Simulation summary

r²SCAN+D3(BJ) gives 2H β-gallium selenide (+1% biaxial strain parallel to (10-10)) a strain energy per atom of 1.052 meV/atom and a half-trace of the in-plane stress tensor (compression negative) of 0.671 GPa.